First-principles data

| Compound | Symmetry | System | Method | Result |
|---|---|---|---|---|
| ordered Ge0.5Si0.5O2 | Cmmm | under uniaxial strain of +2% in the [010] direction | PBE | a-axis length 6.143 Å; unit cell dimension b 6.326 Å; length of lattice vector c 2.786 Å; density 5.053 g cm⁻³; mean nearest-neighbour distance 1.827 Å; minimum first-shell distance around Si 1.811 Å |
| Mg2TiGeO6 | R3 | -1.6% equibiaxial strain in (0001) | PBE | a-axis length 4.982 Å; length of lattice vector c 14.06 Å; density 4.370 g cm⁻³; mean nearest-neighbour distance 1.903 Å; minimum first-shell distance around Ge 1.854 Å; longest center-to-vertex distance in the Ge coordination polyhedron 2.011 Å |